a-SiO2 with an OH site density of 4.1 sites/nm², bis(ethylcyclopentadienyl)ruthenium adsorbed on a full inhibitor layer of CF3COOH (bound by CF3COOH + OH* → C2O2F3* + H2O; 3.4 per nm²), less one molecule per cell,, 1.45 nm² surface unit cell | r2SCAN+rVV10 (remark: one patch of a glass that a learned potential made; the slab has a lower form) | minimum interatomic distance between H of the adsorbed molecule and O of the substrate surface: 2.54 Å | height of the precursor Ru atom above the topmost heavy atom of the undisturbed layer: -0.7 Å | Bader net charge of the adsorbate: 0.05 e